When an O atom (bonded to 2 In and 1 Zn; 3.92 Å from the defect) at an O vacancy holding one H (charge -1; as H on metal; the missing O was bonded to 2 In and 1 Zn; nearest metals Zn at 1.4 Å, Ga at 1.5 Å, In at 2.4 Å, Zn at 2.9 Å and Zn at 3.5 Å) in amorphous phase of InGaZnO₄ (3 K/ps quench) is calculated with DFT (r2SCAN) (remark: such values missed their lab check; a learned potential made the glass; metals trap two of the electrons, and in HSE06 such forms are almost never as stable as charge +1), the C_Q(¹⁷O) is 4.58 MHz and the η (EFG) is 0.28.